DFT results

dielectric-dependent range-separated hybrid r²SCAN gives Ru_S defect in a free-standing 2H-MoS2 monolayer a favoured charge state q for EF in the middle of the gap of 0.00 e, a maximum stable charge state of 1 e and a q_min (stable charge states) of -1 e. rev-vdW-DF2 gives the P adatom defect in free-standing monolayer WS2 (2H phase) a favoured charge state q for EF in the middle of the gap of 0.00 e. dielectric-dependent range-separated hybrid r²SCAN gives oxygen-for-tellurium substitution paired with a neighbouring tellurium vacancy within the same tellurium sublayer of free-standing 1L 2H-MoTe2 (remark: a charge is only barely stable) a favoured charge state q for EF in the middle of the gap of 0.00 e, a maximum stable charge state of 1 e and a q_min (stable charge states) of -1 e. HSE06 predicts that Sb_Se defect in a free-standing 2H-WSe2 monolayer has a favoured charge state q for EF in the middle of the gap of -1 e, a maximum stable charge state of 0.00 e and a q_min (stable charge states) of -1 e. r²SCAN+rVV10 predicts that N on Si's site in free-standing monolayer WSi2N4 (remark: a further charge may be stable) has a favoured charge state q for EF in the middle of the gap of -1 e. rev-vdW-DF2 predicts that OH on P's site in free-standing monolayer phosphorene has a favoured charge state q for EF in the middle of the gap of 0.00 e. HSE06 gives an adatom of Pd on free-standing monolayer 2H-MoSe2 a favoured charge state q for EF in the middle of the gap of 0.00 e and an only stable defect charge of 0.00 e. HSE06 predicts that F substituting for S in free-standing monolayer 1T-SnS2 has a favoured charge state q for EF in the middle of the gap of 1 e, a maximum stable charge state of 1 e and a q_min (stable charge states) of -1 e.